Calculated properties

Q: What does HSE give for IrCoCu2Al6 in No. 156?
A: The bulk elastic modulus is 135 GPa.

Q: What does SevenNet-0 (machine-learned potential) give for Ca4YSe5 in No. 87?
A: The bulk elastic modulus is 53 GPa.

Task: estimate the r²SCAN result for Pb2CdTe3 in No. 71.
Answer: bulk elastic modulus 45 GPa

Task: estimate the EAM (force field) result for Co10CuNi in No. 8.
Answer: bulk elastic modulus 181 GPa

Task: estimate the r²SCAN result for AuAsO4 in No. 82.
Answer: bulk elastic modulus 58 GPa

Q: What does MACE-MPA-0 (machine-learned potential) give for Ba3La3AsP2Se3 in Cm?
A: The bulk elastic modulus is 52 GPa.

Task: estimate the PET-OMat-S (machine-learned potential) result for AgCu3 in No. 166.
Answer: bulk elastic modulus 122 GPa

Q: What does GGA-PBEsol give for RuRhPt2Al4 in No. 99?
A: The bulk elastic modulus is 210 GPa.